Task: estimate the r2SCAN+rVV10 on r2SCAN geometries result for one impact of a neutral 5 eV F atom on monoclinic-phase HfO2(-111) without adsorbates (incident along the normal, on a line that passes 0.80 Å from O 1.2 Å below the top and 1.59 Å from Hf 1.2 Å below the top, slab at 0 K) (remark: not checked against measurements; one trajectory, not a mean).
Answer: lasting energy change (of the relaxed slab holding the F and whatever left it, at rest, over the untouched slab and the free projectile) -3.11 eV

Task: estimate the r²SCAN result for one impact of a neutral 25 eV Cl atom on bare Si(100), with buckled dimers (p(2×2)) (incident along the normal, aimed at a point 0.1 Å from the highest Si atom, on a line that passes 0.10 Å from Si at the top and 1.82 Å from Si 1.4 Å below the top, slab at 0 K) (remark: not checked against measurements; one trajectory, not a mean).
Answer: lasting energy change (of the relaxed slab holding the Cl and whatever left it, at rest, over the untouched slab and the free projectile) 3.67 eV